First-principles data

crystal & case & theory & remark & energy relative to bulk wurtzite (P63mc) and isolated H$_2$O at 0 K [meV per cation] \\
\hline
substrate-free film of 10 cation layers cut parallel to (11$\bar{2}$0) from a wurtzite-type AlN crystal (P63mc) & 4 H$_2$O(ads) per side per cell, cell area 27 Å² & LDA on r2SCAN+rVV10 geometries & not checked against measurements & -474.4 \\
substrate-free film of 6 cation layers cut parallel to (10$\bar{1}$0) from a wurtzite-type GaN crystal (P63mc) & 2×1 lateral supercell (A = 33 Å²), top and bottom surfaces each carrying 3 H$_2$O & PBEsol on r2SCAN+rVV10 geometries & not checked against measurements & -148.4 \\